{"formula": "Cs₃CuF₆", "sg": "#2", "case": "at 6 GPa", "xc": "HSE06", "longest distance from Cs to its first shell of neighbours [Å]": 3.245, "change in volume [%]": -12.44}
{"formula": "CsRbLi2I4", "sg": "Imm2", "case": "-2% biaxial strain in the (100) plane", "xc": "r2SCAN", "longest distance from Cs to its first shell of neighbours [Å]": 4.789, "strain normal to the (100) plane [%]": 1.594}
{"formula": "Cs₂CdS₂", "sg": "#72", "case": "-1.6% biaxial strain in the (010) plane", "xc": "r2SCAN", "longest distance from Cs to its first shell of neighbours [Å]": 4.105, "strain normal to the (010) plane [%]": 1.285}
{"formula": "CsAlS₂", "sg": "#15", "case": "+1.6% uniaxial strain along [010]", "xc": "r2SCAN", "longest distance from Cs to its first shell of neighbours [Å]": 3.797, "mean transverse strain [%]": -0.382}
{"formula": "Cs₂SiS₃", "sg": "#12", "case": "-1.5% uniaxial strain along [010]", "xc": "r2SCAN", "longest distance from Cs to its first shell of neighbours [Å]": 3.925, "mean transverse strain [%]": 0.298}
{"formula": "CsH₂I", "sg": "#59", "xc": "r2SCAN", "longest distance from Cs to its first shell of neighbours [Å]": 4.254}
{"formula": "ordered Cs₀.₅K₀.₅SbS₀.₅Se₁.₅", "sg": "#1", "xc": "r2SCAN", "longest distance from Cs to its first shell of neighbours [Å]": 3.664}